Formula  Space group  System  Theory  Remark  Result
ordered Cd0.25Hg0.25Zn0.5S  #6  point defect Ga_Cd, 1/4 substitution  DFT-HSE06  -  calculated largest eigenvalue gap in the neighborhood of the Fermi level 1.734 eV; calculated E_LUMO − E_HOMO 0.000 eV
Ba6Ge2O  P21/c  -  HISS  doubtful  calculated largest eigenvalue gap in the neighborhood of the Fermi level 0.368 eV; calculated E_LUMO − E_HOMO 0.368 eV
Al4N3P  Cmc21  neutral H interstitial, 48-atom cell  ωB97X  doubtful  calculated largest eigenvalue gap in the neighborhood of the Fermi level 5.475 eV
MgTiNb2O8  #5  point defect Ge_Nb (8-fold site), 1/4 substitution  DFT-HSE06  -  calculated largest eigenvalue gap in the neighborhood of the Fermi level 3.421 eV; calculated E_LUMO − E_HOMO 0.000 eV; total spin magnetic moment of the cell 1 Bohr magnetons; highest spin magnetic moment among all atomic sites 0.257 Bohr magnetons
Ca2ScBiO6  #14  point defect Sb_Bi, 1/4 substitution  r2SCAN+D3(BJ)  -  calculated largest eigenvalue gap in the neighborhood of the Fermi level 2.822 eV; calculated E_LUMO − E_HOMO 2.822 eV
BaLa2RuO6  R-3  -  PBEsol0  -  calculated largest eigenvalue gap in the neighborhood of the Fermi level 2.767 eV; calculated E_LUMO − E_HOMO 2.767 eV; highest spin magnetic moment among all atomic sites 1.401 Bohr magnetons
α-strontium metasilicate  #15  point defect H_O (site 4 of 5), 1/18 substitution  DFT-HSE06  -  calculated largest eigenvalue gap in the neighborhood of the Fermi level 6.239 eV; calculated E_LUMO − E_HOMO 0.000 eV
Sc2InN3  #47  neutral point defect N_i, cell size N_atoms = 24  B1WC  doubtful  calculated largest eigenvalue gap in the neighborhood of the Fermi level 0.835 eV